Calculated properties

Within r2SCAN on HSE06 geometries, Li at an interstitial site adjacent to a Li-on-Ga substitution in monoclinic Ga2O3 (charge 0, spin 1/2, on the Ga site with 4 O at a mean 1.84 Å, about C1 symmetry) (remark: a lower, rearranged state exists) is found to have an integrated spin density summed over all Ga sites of -0.02 electrons, an integrated spin density summed over all Li sites of 0.00 electrons and an integrated spin density summed over all O sites of 1.02 electrons. Within PBEsol on HSE06 geometries, Mn on Ga's site next to a vacancy of Ga in wurtzite GaN [P63mc] (charge 0, spin 5/2, about Cs symmetry) (remark: may be spin-contaminated; not a gapped ground state in this method) is found to have an integrated spin density summed over all Ga sites of 0.15 electrons, an integrated spin density summed over all Mn sites of 2.72 electrons and an integrated spin density summed over all N sites of 2.12 electrons.